- Sr₃Ga₃SbSi₂O₁₄ (space group #150): r2SCAN meta-GGA volume per atom 13.2 A^3/atom
- HfSiO4 (space group I41/amd), P on Si's site next to Y on Hf's site: HSE06 hybrid DFT (remark: some electrons of P_Si–Y_Hf(-4) may be the host's own; P_Si–Y_Hf(-4) may not be converged) metastable (4−/3−) thermodynamic transition level above the valence band edge 6.15 eV, metastable (4−/3−) thermodynamic transition level below the conduction band edge 1.09 eV
- phospham (PN₂H) (space group #19), (0 1 0)-oriented surface, N termination above H: r2SCAN meta-GGA occupied surface-state energy relative to the VBM 0.95 eV, depth of empty surface states below the conduction band minimum 1.12 eV, scalar surface stress ½ Tr f (positive if tensile) -0.7 N/m
- SrIn2Se4 (space group Fddd), (010) surface, ending in half a plane of Sr over Se, In2Se2, Se, Sr and Se, from the bulk band edges: HSE06 hybrid DFT valence band maximum below the vacuum level 5.02 eV
- V₃MoS₈ (space group #8), (1 0 0)-oriented surface, 2 S termination above 2 V: r2SCAN+rVV10 work function Φ 5.98 eV
- ThOSe (space group P4/nmm), interstitial H: r2SCAN with HSE06 band edges (−/+) thermodynamic transition level above the valence band edge 1.22 eV, (−/+) thermodynamic transition level below the conduction band edge 0.39 eV
- SrMg₂Bi₂ (space group #164), (0001)-oriented surface, Mg termination above Bi: r2SCAN+rVV10 change in distance of the outermost Mg atoms from the slab midplane on relaxation -0.25 angstrom
- sodium gallate (NaGaO₂) (space group #33), Cl_O center, site 4a at 0.11 0.16 0.44, in the growth that favours it most: r2SCAN with HSE06 band edges formation energy in the +1 charge state with the Fermi level at the valence band maximum -1.47 eV, formation energy in the 0 charge state with the Fermi level at the valence band maximum 3.06 eV, formation energy in the -1 charge state with the Fermi level at the valence band maximum 7.89 eV
- beta-boron oxide (space group #36), N_O center, site 8b at 0.21 0.13 0.35: r2SCAN with HSE06 band edges (remark: further charges may be stable) acceptor ionization energy (−/0) 3.20 eV, (−/0) thermodynamic transition level below the conduction band edge 7.44 eV
- cadmium germanium phosphide chalcopyrite, P_Ge center: HSE06 hybrid DFT (remark: further charges may be stable) (−/+) thermodynamic transition level above the valence band edge 1.55 eV, (−/+) thermodynamic transition level below the conduction band edge 0.12 eV
- Ir4Ge5 (space group P-4c2), (001) surface, ending in half a plane of IrGe2 over Ir: r2SCAN meta-GGA scalar surface stress ½ Tr f (positive if tensile) -0.8 N/m
- ordered Cd₀.₅Zn₀.₅Te₀.₇₅Se₀.₂₅ (space group #5), (1 1 -1)-oriented surface, Se termination above CdZn, from the bulk band edges: r2SCAN+rVV10 E_vac − E_CBM 4.19 eV